crystal; space group; case; functional; remark; surface energy per unit area [J/m²]
AgCdInS3; C2221; (110) surface; r²SCAN+rVV10; -; 0.60
Li3 O6 Sb1 Zn2(111̄); C2/m; -; DFT-r2SCAN; -; 0.90
Ni1 V1(213); I4₁/amd; -; DFT-r2SCAN; -; 2.54
Ca2 O4 Zr1(111); Pbam; -; DFT-r2SCAN; -; 1.17
Hg1 S3 Zn2(132); Imm2; -; r²SCAN+rVV10; -; 0.57
Sr3SiO5; I4/mcm; (101) surface; DFT-r2SCAN; may be polar; 1.38
Ce1 Rh1 Ru1(103); Imma; -; DFT-r2SCAN; -; 1.51
Ba6 Nb4 O18 Zr1(0001); R3̄m; -; DFT-r2SCAN; -; 0.65
Co1 Cr1 P1(210); Pnma; -; DFT-r2SCAN; -; 1.74
Co5 Ga1(112̄); C2/m; -; DFT-r2SCAN; -; 1.97
CdAs2O6; P-31m; (10-11) surface; DFT-r2SCAN; -; 0.91
silver vanadium phosphorus oxide (Ag₂VO₂(PO₄)); C2/m; (201̄) facet; DFT-r2SCAN; -; 0.36
η2-CuAl; C2/m; (010) surface; DFT-r2SCAN; -; 1.40
Hf1 Sn1(100); P2₁3; -; DFT-r2SCAN; -; 1.18
La3 Sn1(110); Pm3̄m; -; DFT-r2SCAN; -; 0.94
Cs2 Sb3 Te6(111̄); C2/m; -; r²SCAN+rVV10; -; 0.22